monoclinic Sc6SeS5 (C2/m), (10-1)-oriented surface, Sc6SeS5 termination above Sc6SeS5 by r2SCAN meta-GGA → tensile surface stress averaged over directions 2.4 N/m
trigonal strontium rhodium oxide (SrRh2O6) (P-31m), (10-10)-oriented surface, a half-occupied layer of SrO2 termination above Rh by r2SCAN meta-GGA → tensile surface stress averaged over directions -1.0 N/m